DFT-PBEsol gives tetragonal ordered Hf₀.₅Zr₀.₅Mo (#123) a density of states within about 0.2 eV of the Fermi level of 1.599 states/eV per atom, a mean Fermi velocity of 4.125 10⁵ m/s, a Drude plasma energy (mean over directions) of 8.025 eV, a Drude plasma energy (in the basal plane) of 7.960 eV, a Drude plasma energy (along c) of 8.152 eV and a resistivity times mean free path, ρλ (mean over directions) of 4.244 10⁻¹⁶ Ω m².
MS1 predicts that cubic Al1 Lu1 Mg1 Y1 (#216) has a density of states within about 0.2 eV of the Fermi level of 0.495 states/eV per atom and a mean Fermi velocity of 4.511 10⁵ m/s.
PBEsol+SOC predicts that orthorhombic Pb3 Ru5 (#65) has a density of states within about 0.2 eV of the Fermi level of 1.079 states/eV per atom, a largest spin moment on one atom of 0.842 μB and a largest orbital moment on one atom, in size of 0.072 μB.
WC predicts that tetragonal ordered Sn₀.₅Ge₀.₅N (#122) has a density of states within about 0.2 eV of the Fermi level of 0.067 states/eV per atom.
DFT-PBEsol gives monoclinic C2 Nb1 Ti2 (#15) a density of states within about 0.2 eV of the Fermi level of 0.495 states/eV per atom, a shear modulus (Hill average) of 128.7 GPa, a Young's modulus (Hill average) of 317.2 GPa, a Poisson's ratio (Hill average) of 0.232, a longitudinal speed of sound in a polycrystal of 7.999 km/s and a transverse speed of sound in a polycrystal of 4.725 km/s.
r²SCAN+rVV10 gives monoclinic Cu1 Mo1 Nb1 Ru1 (#10) a density of states within about 0.2 eV of the Fermi level of 0.663 states/eV per atom and a mean Fermi velocity of 4.778 10⁵ m/s.
sX-LDA gives tetragonal Bi1 In4 Sb3 (#107) a density of states within about 0.2 eV of the Fermi level of 0.267 states/eV per atom.
DFT-r2SCAN predicts that cubic Pd1 Sn1 (#198) has a density of states within about 0.2 eV of the Fermi level of 0.274 states/eV per atom.